First-principles data

At the transition-state theory on HSE06-D3(BJ)//r²SCAN+rVV10 level, the reaction O-H* + Zr(NMe2)4 → O-Zr(NMe2)3* + HNMe2 (Zr(NMe2)4 = tetrakis(dimethylamido)zirconium) on methylated amorphous SiO2 (a model of SiOCH), with 2.8 Si-CH3 and 1.4 OH per nm² (1.45 nm² cell, gas at 10 Pa) (remark: r2SCAN+rVV10 missed its lab check on sticking probabilities; an upper limit; no saddle was found; one patch of a glass that a learned potential made; the slab may have a lower form) shows a log₁₀ of the net reaction rate per surface site (s⁻¹) at 150 °C, side reactions ignored of 4.2, a log₁₀ of the net reaction rate per surface site (s⁻¹) at 250 °C, side reactions ignored of 4.1, a log₁₀ of the net reaction rate per surface site (s⁻¹) at 350 °C, side reactions ignored of 4.1 and a log₁₀ of the net reaction rate per surface site (s⁻¹) at 450 °C, side reactions ignored of 4.1.
According to DFT (r2SCAN), a Ga atom (bonded to 5 O; to 4 O without the defect; 3.52 Å from the defect) at an O vacancy holding two H (charge 0; as two H on metals; the missing O was bonded to 2 In and 2 Zn; nearest metals Zn at 1.8 Å, Zn at 2.0 Å, In at 2.2 Å, Ga at 3.4 Å and Ga at 3.5 Å) in melt-quenched amorphous InGaZnO4 (quench rate 270 K/ps) (remark: such values missed their lab check; a learned potential made the glass; includes a lasting rearrangement of the glass; the sign means little, as η is near 1) has a nuclear quadrupole coupling constant C_Q of ⁷¹Ga of -14.0 MHz and a quadrupolar asymmetry parameter η_Q of 0.97.
According to r²SCAN+rVV10, GaN (wurtzite), Sc content 16.7% of cation sites ((0001) film, ε_xx = ε_yy = -1%, single SQS cell (Ga40Sc8N48)) (remark: not checked against measurements) has a static dielectric constant in the c-plane, strain-clamped of 9.91 and a low-frequency dielectric constant for E ∥ c, clamped cell of 11.38.
According to harmonic transition-state theory on rev-vdW-DF2, C4* (star) → CCC* + C* on Ir(211) (star-C4: three bare carbon atoms around a fourth) (remark: this method missed its lab check on barriers; the surface itself rearranges) has a decadic logarithm of the forward rate coefficient in s⁻¹ at 200 °C of 6.1, a decadic logarithm of the forward rate coefficient in s⁻¹ at 300 °C of 7.5 and a decadic logarithm of the forward rate coefficient in s⁻¹ at 400 °C of 8.4.
According to ωB97M-V//ωB97X-D3(BJ), gaseous SiF3(dmae) (name: (2-dimethylaminoethoxy)trifluorosilane) has a N 2p weight in the hole orbital created by vertical ionization of 50 %, a H 1s weight in the hole orbital created by vertical ionization of 16 %, an O 2p weight in the hole orbital created by vertical ionization of 13 %, a C 2p weight in the hole orbital created by vertical ionization of 8 %, a F 2p weight in the hole orbital created by vertical ionization of 6 % and an RMS radius of the orbital vacated by vertical ionization of 1.8 Å.
At the scalar-relativistic r²SCAN level, an isolated pair of neutral Al and Hf atoms (lowest electronic state found, positive if the Hf end is positive) shows a dipole moment μ at an interatomic distance of 0.25 Å of 2.27 D, a dipole moment μ at an interatomic distance of 0.3 Å of -1.37 D, a dipole moment μ at an interatomic distance of 0.35 Å of 1.51 D, a dipole moment μ at an interatomic distance of 0.4 Å of 1.18 D, a dipole moment μ at an interatomic distance of 0.45 Å of 0.38 D and a dipole moment μ at an interatomic distance of 0.5 Å of -0.43 D.
At the hybrid DFT (HSE06) level, Hf on As's site in monoclinic As2Se3 [P21/c] (on the 4e site with 3 Se neighbours at a mean 2.42 Å) (remark: this method missed its lab check) shows a max. stable charge state q of 1 e.
According to DFT (r2SCAN), the Pt-H pair (Pt_Si–H_i) in Si (N↑ − N↓ equivalent to 0 μB at q = +1 and 1 μB at q = 0) (remark: this method missed its lab check) has a (+1/0) charge transition level above the VBM of 0.16 eV and a (+1/0) charge transition level below the CBM of 0.61 eV.
At the DFT (r2SCAN) level, Te on O's site in monoclinic ZrO2 [P21/c] (in its lowest form at each charge) (remark: not checked against measurements) shows a lowest eigenvalue of the elastic dipole tensor in charge state 0 (positive for lattice expansion) of 5.1 eV, an intermediate principal elastic dipole component, charge 0 (sign convention: positive = expansive) of 17.1 eV and a maximum eigenvalue of the elastic dipole tensor P_ij for q = 0 (positive = expansive) of 38.6 eV.
According to DFT (r2SCAN), an O atom (neighbours Ga at 1.89 Å (which has 5 O), Zn at 2.01 Å (5 O), In at 2.07 Å (6 O), In at 2.15 Å (6 O)) in amorphous In-Ga-Zn oxide (In:Ga:Zn = 2:2:1) (defect-free, quenched sample 5) (remark: not checked against measurements; a learned potential made the glass) has an O 1s BE shift (initial state only) vs. mean O BE of the defect-free film of 0.29 eV.
According to DFT (r2SCAN), an O atom (bonded to 1 In and 2 Ga; 3.90 Å from the defect) at interstitial H (charge -1; as a hydroxyl; nearest metals Ga at 2.4 Å, Ga at 2.5 Å, Ga at 2.5 Å, Ga at 2.7 Å and In at 3.3 Å) in amorphous 1:3:2 indium-gallium-zinc oxide (remark: such values missed their lab check; a learned potential made the glass; it may ionize in a larger cell; metals trap two of the electrons, and in HSE06 such forms are almost never as stable as charge +1) has a ¹⁷O QCC (C_Q) of 4.27 MHz and a quadrupolar asymmetry parameter η_Q of 0.81.
According to rev-vdW-DF2//r²SCAN+rVV10, a neutral O atom on C's site in H-terminated 4H-SiC(000-1) (0.98 nm² supercell) (remark: r2SCAN+rVV10 missed its lab check; includes a rearrangement of the surface) has a segregation energy from the fifth atomic layer to the third atomic layer (negative if favourable) of 0.28 eV.
According to r²SCAN+rVV10, polar orthorhombic (Pca21) ZrO2 with Sr on 3.12% of the cation sites and compensating vacancies on 1.56% of the O sites (Zr31SrO63 SQS (one configuration), (111) film strained biaxially by +2%, collective polarization reversal with role reversal of polar and spacer layers) (remark: not checked against measurements) has a barrier height for polarization switching of 30.3 meV per formula unit, an energy of the polarization-reversed state with respect to the starting state, for a fixed dopant arrangement of 12.4 meV per formula unit, a ½ΔP on switching, c-axis component of 43.9 μC/cm² and an out-of-plane P_s of 24.9 μC/cm².
At the transition-state theory on r²SCAN+rVV10 level, MoO2Cl2 adsorbed on a full inhibitor layer of butyltrihydroxysilane (bound by Si(nBu)(OH)3 → SiC4H11O3* + ½ H2; 5.6 per nm²), less one molecule per cell, on bare TiN(100) (1.78 nm² cell, gas at 10 Pa) (remark: not checked against measurements; it binds more strongly between the inhibitors; with estimated vibrations) shows a log10 θ_eq of the intact molecule at 400 °C, neglecting reactions of -6.6.
According to r²SCAN+rVV10, a single Ru adatom on Mo(110) with Ti in a quarter of its top layer (remark: this method missed its lab check on metal adatoms; the added element's arrangement is assumed) has an energy change on adsorbing an isolated atom on the surface (negative if bound) of -6.250 eV.
According to RPBE, O on Se's site in 2H-WSe2 [P63/mmc] (2H polytype, at the measured lattice, charge 0, C3v symmetry, local vibrational mode: the highest of 3) has a ν_harm of 504 1/cm.
According to r²SCAN+rVV10, ZnO (wurtzite), Sr content 16.7% of cation sites (fully relaxed Zn40Sr8O48 supercell, one special quasi-random structure) (remark: not checked against measurements) has a piezoelectrically stiffened longitudinal sound velocity along the c axis of 5.76 km s⁻¹.
At the rev-vdW-DF2 level, Al/Ru-terminated RuAl(110) with one Al atom 2.1 Å below the surface replaced by O (relaxed O position: off-site) shows a h_O above the clean-surface top atomic plane of -3.11 Å, a distance of O from the ideal lattice position of 1.40 Å, a closest oxygen–aluminum contact distance of 1.83 Å, a closest oxygen–ruthenium contact distance of 2.10 Å, a Bader effective charge of O of -1.17 e and a maximum relaxation distance of any host atom of 0.35 Å.
According to DFT-PBEsol, the band of the rock of CH3 bonded to N (the 4th highest in wavenumber of 4 such; one mode per cell) at the reacting site after the step N-H* + SiMe2(NMe2)2 → N-SiMe2(NMe2)* + HNMe2 on β-Si3N4(0001) surface terminated with 6.0 NH2 and 6.0 NH per nm² (cell area 1.5 nm²) (remark: not checked against measurements; the product may have lower forms; rough, from few k-points) has a per-cell infrared absorption intensity summed over x and y in the surface plane of 0.9 km/mol.
According to r²SCAN + Boltzmann transport with a constant mean free path, Sr3Al2Ge2 [Immm] (r2SCAN-relaxed structure, a < b < c) (remark: not checked against measurements) has an orbital magnetoresistance with the field perpendicular to the current (three-axis average, field × mean free path = 100 T nm) of 0.51 %, an orbital magnetoresistance with the field perpendicular to the current (three-axis average, field × mean free path = 1000 T nm) of 29 %, a longitudinal orbital magnetoresistance Δρ/ρ at Bℓ = 100 T nm, averaged over three axes of 0.19 % and a longitudinal orbital magnetoresistance Δρ/ρ at Bℓ = 1000 T nm, averaged over three axes of 8.4 %.
According to DFT (r2SCAN), co-substituted orthorhombic HfO2 (space group Pbcn, No. 60) with cation-site occupancies of 12.5% Al and 6.25% Ce and 3.12% of the O sublattice unoccupied to balance the charge (fully relaxed Hf26Al4Ce2O62 supercell, one special quasi-random structure) (remark: not checked against measurements) has a shortest pseudocubic lattice parameter of 4.905 Å, an intermediate edge length of the pseudocubic cell of 5.190 Å and a largest pseudocubic lattice parameter of 5.650 Å.
According to r²SCAN on r²SCAN+rVV10 geometries, intact adsorbed acetone on amorphous HfO2 with a surface OH density of 6.7 nm⁻² (adsorption density 0.84 nm⁻²) (remark: one small patch, and a learned potential made the glass; a bond of the surface opens) has an E_vac(with adsorbate) − E_vac(without adsorbate) of 0.15 eV.
At the RPBE on r²SCAN+rVV10 geometries level, a single Ir atom on free-standing graphene with a V_C monovacancy, 2% biaxial tensile strain (remark: the same calculation in r2SCAN+rVV10 missed its lab check) shows an E_b at the lowest-energy site, relative to the free atom (positive = bound) of 8.99 eV and a relative energy of the deepest site (zero: adatom on pristine sheet) of -8.22 eV.
According to detailed balance with unit sticking on r²SCAN+rVV10//rev-vdW-DF2, Al(CH3)F2* on Al/Ir-terminated IrAl(110) (remark: the same calculation in rev-vdW-DF2 missed its lab check on binding energies) has a log10 of the desorption rate constant in s⁻¹ at 200 °C of -6.0, a log10 of the desorption rate constant in s⁻¹ at 300 °C of -1.9 and a log10 of the desorption rate constant in s⁻¹ at 400 °C of 0.9.